Simulation summary

orthorhombic Al₂GaB₂Sb₅ [No. 44] | r2SCAN | density: 5.117 g/cm³ | mean distance to the nearest neighbour: 2.493 Å | lattice constant a: 4.072 Å | lattice constant b: 4.079 Å | lattice constant c: 29.46 Å | mean distance from the Sb site to its 4 nearest neighbours: 2.520 Å